Compound	Symmetry	Functional	Result
RbLiBeTe2	#119	r2SCAN+rVV10 shifted to the HSE06 gap	refractive index perpendicular to the c axis at 589 nm 2.48; real part of the refractive index for E ∥ c at 589 nm 2.42
RbNaCd3O4	#8	r2SCAN shifted to the HSE06 gap	b-axis refractive index at 589 nm 2.25; refractive index n for 589 nm light polarised at 26° to the c axis 2.29; index of refraction at 19° to the a-axis for a wavelength of 589 nm 2.40